[r2SCAN] Zr(TeO3)2 (P21): r2SCAN electronic dielectric constant = 3.98
[r2SCAN] ordered Cd₀.₂₅Zn₀.₇₅Te (I4̄2m): r2SCAN electronic dielectric constant = 7.77